Computed values

When Ni (Fm-3m) is measured, the saturation moment per atom is 0.6 μB (bulk value).
Task: estimate the DFT (r2SCAN) result for nickel.
Answer: magnetization M 0.72 Bohr magnetons per atom